[r²SCAN] rhombohedral Li₂BiNbO₆ (R3): density = 6.21 g/cm³, energy above competing phases = 42 meV/atom, cohesive energy = 4.94 eV/atom